* bare (111) face of platinum, reaction Mo(MeCp)(CO)2(NO) → Mo(MeCp)(CO)2* + NO* (Mo(MeCp)(CO)2(NO) = dicarbonyl(methylcyclopentadienyl)(nitrosyl)molybdenum), cell footprint 1.07 nm², gas pressure set to 10 Pa: transition-state theory on r2SCAN+rVV10 (remark: this method missed its lab check on sticking probabilities; its electronic state is in doubt) lg(A/s⁻¹) for the forward reaction of the adsorbed reactant, T = 250 °C 12.5, log10 of the first-order rate constant for reaction of the adsorbed species, in s⁻¹, at 250 °C 11.7
* the gas-phase oxidative addition PtCl2(CO)2 + HI → PtHCl2I(CO)2: ωB97X-D3(BJ) Hirshfeld partial charge on Pt in the reaction product 0.39 e
* gas-phase EI fragmentation pathway SbO₂(OH) + e⁻ → [SbO₂]⁺ + OH + 2e⁻: CCSD(T)//ωB97X-D3(BJ) (remark: not checked against measurements; a ground state's spin is unsure) thermochemical threshold at 0 K 13.26 eV
* gaseous MoHCl3(NCMe)2, NCMe: acetonitrile: ωB97M-V//PBE0-D3(BJ) triplet → BS singlet spin-state energy ΔE 32.9 kJ/mol
* gas-phase dissociation BCl3(NMe3)⁺ (in loosely held pieces) → BCl2(NMe3)⁺ + Cl: ωB97M-V//ωB97X-D3(BJ) (remark: not checked against measurements) dissociation energy at 0 K 1.29 eV
* pseudomorphic Ta overlayer on Pd(111), 1 monolayer: r2SCAN+rVV10 (remark: the program warned about an electronic state; the slab's magnetism may be an artefact) electronic work function (EWF) 5.25 eV, nearest-neighbor distance from the first layer to substrate Pd 2.74 Å, net atomic charge from Bader analysis, per first-layer atom 0.40 e, magnitude of the Hirshfeld spin moment per top-layer atom 0.19 μB, E_d − E_F of the surface layer 0.97 eV
* Si dangling bond with mixed Ge/O/Si backbonding near the interface of a HfO₂/SiO₂ stack on Si₀.₅Ge₀.₅(001) pseudomorphic to Si, 0.7 Å into the Si0.5Ge0.5 from interface 1, the upper (001) face of Si0.5Ge0.5 against SiO2, total charge 0, reaction: Si• + HF → Si-F + H: LC-ωPBE (remark: one path at one site in one model; the released atom ends up bonded, not free; an end point may not be fully relaxed; not checked against measurements) energy barrier from the initial state to the transition state 1.47 eV, reverse barrier 2.15 eV, energy change of the reaction (products minus reactants) -0.68 eV
* one Y atom on a free-standing pristine NbS₂ monolayer with the trigonal prismatic 1H structure: rev-vdW-DF2 (remark: not checked against measurements) trans-sheet penetration energy barrier measured from the as-landed position 4.56 eV
* amorphous InGaZnO₄ generated with a cooling rate of 3 K/ps, Ga atom (bonded to 4 O; 3.74 Å from the defect) at interstitial H (charge -1; as a hydroxyl; nearest metals Ga at 2.6 Å, Ga at 2.6 Å, Zn at 3.1 Å, Zn at 3.1 Å and Zn at 3.2 Å): r²SCAN (remark: not checked against measurements; a learned potential made the glass; metals trap two of the electrons, and in HSE06 such forms are almost never as stable as charge +1; includes a lasting rearrangement of the glass; without the cell's charged background, about 0.2 eV higher per unit of positive charge; with the core hole its sign may differ) Ga 1s binding energy shift in the initial-state approximation, relative to the Ga mean in the pristine film 0.33 eV, ΔE_B(Ga 1s, initial state) with respect to the same site in the defect-free cell -0.08 eV
* pair of neutral Si and In atoms in vacuum, lowest electronic state found, unrestricted calculation: scalar-relativistic r2SCAN 2M_S at R = 2 Å 3, 2M_S at R = 2.2 Å 3
* amorphous Al₂O₃ surface bearing 7.2 OH groups per nm², reaction O-[C4H12NSi]* + Hf(NMe2)4 → O-Hf(NMe2)3* + [C4H12NSi]NMe2 (Hf(NMe2)4 = tetrakis(dimethylamido)hafnium) at a full inhibitor layer of bis(dimethylamino)dimethylsilane (bound by SiMe2(NMe2)2 + H* → SiC4H12N* + C2H7N; 1.8 per nm²), less one molecule per cell,, cell footprint 1.11 nm², gas pressure set to 10 Pa: transition-state theory on HSE06-D3(BJ)//r2SCAN+rVV10 (remark: not checked against measurements; crowded by its periodic images; from a constrained structure, not a true saddle; one patch of a glass that a learned potential made; the slab has a lower form; with estimated vibrations) log₁₀ of the net reaction rate per surface site (s⁻¹) at 150 °C, side reactions ignored -8.6, log₁₀ of the net reaction rate per surface site (s⁻¹) at 250 °C, side reactions ignored -8.0, log₁₀ of the net reaction rate per surface site (s⁻¹) at 350 °C, side reactions ignored -7.5
* a 6-atom Bi cluster on Si(111), with one H on each top Si atom: r2SCAN+rVV10 (remark: this method missed its lab check; reactions weren't searched for, so a lower one may exist) energy of the surface-bond-breaking configuration relative to the lowest-energy intact configuration -0.03 eV
* one Ar atom on free-standing monolayer h-BN with a ten-atom hole (two fused rings) whose 8 rim atoms each carry one H, the relaxed defect's two sides differ, and one is called the upper: HSE06-D3(BJ) on r2SCAN+rVV10 geometries (remark: r2SCAN+rVV10 missed its lab check on the few such cases measured) adsorption energy (in its physisorption well on the upper side, negative if bound) -0.098 eV
* Mo monomer on a monolayer of Pd strained pseudomorphically to Cu(111): GGA-PBEsol (remark: not checked against measurements; a lower site may have been missed; the adatom is metastable, as it's lower once it enters or rearranges the surface; it may sink or react before it hops; the adatom is partly embedded, or the surface buckles under it; functionals disagree on its spin; the added element's arrangement is assumed) adatom migration barrier for hopping in the most favourable direction 0.175 eV, adatom–substrate atom exchange barrier 0.522 eV
* AlCl₃ adsorbate on the clean (111) surface of silver, 0.87 intact molecules per nm²: rev-vdW-DF2 shortest bond from adsorbate Al to surface Ag 2.81 Å
* aqueous oxidation of the Si-Si bond of Si(OSiH3)(SiH3)2-SiH3 (a cluster model of silicon under its native oxide) by HO2⁻, stepwise oxidative pathway, 1 M etchant, 3 added explicit waters: LC-ωPBE-D3(BJ)/SMD//B3LYP-D4 (remark: this method missed its lab check; the change with temperature is unreliable; rough, as its top isn't a saddle) log10(k_Eyring/s⁻¹) per bond at 80 °C with 1 mol/L etchant 6.2
* gaseous W(C6H6)(CO)2, name: (benzene)dicarbonyltungsten: binary-encounter-Bethe (BEB) theory on Hartree-Fock orbitals with an ωB97M-V threshold (remark: not checked against measurements; Hartree-Fock's electronic state may differ from DFT's) electron-impact TICS at 50 eV 23.2 Å², electron-impact TICS at 70 eV 24.5 Å², electron-impact TICS at 100 eV 23.9 Å², electron-impact TICS at 200 eV 19.2 Å², electron-impact TICS at 500 eV 11.4 Å², electron-impact TICS at 1000 eV 6.93 Å²
* Ir ad-cluster of 4 atoms on Co(0001), no chemical reaction with the support: r2SCAN+rVV10 (remark: this method missed its lab check; a larger cell may hold a lower, longer shape; rests on an intact structure that is metastable against reacting with the surface) energy of the heaped or upright form less the flat-lying form 1.55 eV
* GaCl₃ on hydroxylated β-Ga₂O₃(010) with 5.8 nm⁻² terminal and 5.8 nm⁻² bridging OH, 0.73 intact molecules per nm²: RPBE-D3//r2SCAN+rVV10 (remark: not checked against measurements; counts from the monomer, though the vapour can be largely dimers) electronic adsorption energy ΔE_ads, exothermic negative -1.57 eV
* near-interfacial V_O in an amorphous HfO₂/InGaZnO₄ bilayer, both layers amorphous, 2.0 Å into the amorphous InGaZnO4 from interface 2, total charge 0, reaction: the O vacancy + H2 → 2 H on its cations: r2SCAN + transition-state theory with a kT/h prefactor (remark: one path at one site in one model; not checked against measurements) decadic logarithm of the forward rate constant in 1/s, corrected for zero-point energy, at 125 °C 4.2, decadic logarithm of the forward rate constant in 1/s, corrected for zero-point energy, at 400 °C 8.0, log10(k_rev/s⁻¹) with zero-point energy correction at 125 °C -0.4, log10(k_rev/s⁻¹) with zero-point energy correction at 400 °C 5.3
* the reaction Al(CH3)2Cl2* + NiCl* → Al(CH3)Cl2* + Ni(CH3)Cl* on Al/Ni-terminated NiAl(110): harmonic transition-state theory on RPBE//rev-vdW-DF2 (remark: only an estimate, as no saddle converged) log10 of the forward rate constant in site⁻¹ s⁻¹ at 200 °C and unit coverages 3.2, log10 of the forward rate constant in site⁻¹ s⁻¹ at 300 °C and unit coverages 4.7, log10 of the forward rate constant in site⁻¹ s⁻¹ at 400 °C and unit coverages 5.7, lg(k_rev/s⁻¹) at 300 °C, site-normalised, unit coverages 1.5
* surface reaction CH₃CH(CH₃)CH₃_ads → CH₃CH(CH₂)CH₃_ads + H_ads on RhAl(110), Al/Rh termination: rev-vdW-DF2 (remark: this method missed its lab check) intrinsic activation energy of the surface step, from the adsorbed reactant 0.92 eV, E_a,app (from the gas-phase reactant) 0.43 eV
* O vacancy holding one H in amorphous Ga-Zn oxide (Ga:Zn = 5:1), q = -1, H–Ga = 1.63 Å, H–Zn = 2.20 Å, nearest O at 2.55 Å from H: r²SCAN (remark: a learned potential made the glass; this method's wavenumbers just missed their lab check) largest harmonic wavenumber of the hydrogen vibrations 1643 1/cm, Q_B(H) -0.47 e
* layered hexagonal (held flat) AlN with Zn on 4.17% of the cation sites and Ta on 2.08% of the cation sites, stress-free, one quasi-random Al45Zn2TaN48 cell: GGA-PBEsol (remark: not checked against measurements) a-axis length 3.312 Å, cell parameter c 4.181 Å
* CoSi [P2₁3], freestanding [111]-oriented nanowire, 0.42 nm in diameter,, 10-atom Co₅Si₅ repeat unit: r²SCAN (remark: not checked against measurements; partly reconstructed from the ideal cut; magnetic here, unlike the bulk, perhaps spuriously) formation energy per atom relative to the parent bulk crystal at 0 K 1.572 eV atom⁻¹, surface excess energy based on nominal area at 0 K 2.51 J m⁻²
* the gas-phase dissociative electron attachment e⁻ + AlBrI2 → AlBrI + I⁻: ωB97M-V//ωB97X-D3(BJ) (remark: not checked against measurements) thermochemical threshold at 0 K 0.41 eV
* surface decomposition of SiCl₃I* to SiCl₃* + I* on the Si termination of Mo₃Si(110): r2SCAN+rVV10//rev-vdW-DF2 (remark: not checked against measurements; an adsorbed state has a lower form, perhaps behind a barrier) reaction energy relative to isolated adsorbed species, without coadsorbate interactions -1.33 eV
* Br-loss channel forming AlHBr⁻ in DEA to gaseous AlHBr₂: ωB97M-V//ωB97X-D3(BJ) (remark: not checked against measurements) thermochemical threshold at 0 K 2.54 eV
* aqueous cleavage of the B-O bond of B(OH)2-OSi(OH)3 (a cluster model of borosilicate glass) by HF with acetic acid, microsolvated by 3 additional H2O, c(preassociated etchant) = 1 mol/L, associative path: LC-ωPBE-D3(BJ)/SMD//B3LYP-D4 (remark: this method missed its lab check) ΔG(separated reactants → reactant complex) at 25 °C 14.5 kJ/mol, Gibbs free energy change at 25 °C from the separated reactants to transition state 1 (B-F bond-forming step) 43.1 kJ/mol, G(first intermediate, adduct) − G(separated reactants) at 25 °C 20.5 kJ/mol, ΔG of the second intermediate vs. separated reactants (adduct, 25 °C) 7.7 kJ/mol, Gibbs energy ΔG of transition state 3 (involving 2 hydrogen transfers) at 25 °C referenced to the reactants at infinite separation 21.5 kJ/mol, Gibbs energy ΔG at 25 °C of the third intermediate (an adduct) referenced to infinitely separated reactants 26.3 kJ/mol
* Nb [Im-3m], Cu migration by the interstitial mechanism: r²SCAN (remark: not checked against measurements) solution energy at the highest saddle point, relative to bulk Cu 2.76 eV
* H-MoSTe/WSe₂ heterobilayer with AbA CaC stacking (top layer S-Mo-Te from the bottom up), stacking written from the bottom layer up, anion sites capitalized, lattice mismatch fully accommodated by strain: r2SCAN+rVV10 (remark: not checked against measurements) VBM at Γ relative to the vacuum level above -3.763 eV, contribution of layer 1 from the bottom to the valence band maximum 68 %, contribution of layer 2 from the bottom to the valence band maximum 32 %, conduction band edge E_c at 0.56 of the Γ–K distance from the zone center, relative to the vacuum level on the upper side -3.331 eV, layer-resolved CBM weight (layer 1, numbered bottom to top) 2 %, layer-resolved CBM weight (layer 2, numbered bottom to top) 98 %
* PdSi [Pnma], Si substituting for Pd and paired with an Pd self-interstitial, most stable of the geometries considered: r2SCAN + dilute-defect thermodynamics with r2SCAN vibrations (remark: not checked against measurements) log10 of the equilibrium defect concentration per lattice site at 400 °C in the stoichiometric crystal -15.8, lg c_d at thermal equilibrium, 400 °C, +0.2 at.% Pd off stoichiometry, c_d per lattice site -19.9, lg c_d at thermal equilibrium, 400 °C, +0.2 at.% Si off stoichiometry, c_d per lattice site -12.4